Simulation summary

Cu<sub>3</sub>Al<sub>10</sub>Se<sub>17</sub> in C2, (11-2) face | r²SCAN | surface energy 0.49 J/m²